First-principles data

vdW-DF-cx predicts that SrCdSnH₂ (#156) has an enthalpy of formation of -0.40 eV atom⁻¹.

DFT (PBEsol) gives Cs₄SnTeS₃ (#44) (Cm ordering, 33% unlike pairs) an enthalpy of formation of -0.96 eV atom⁻¹.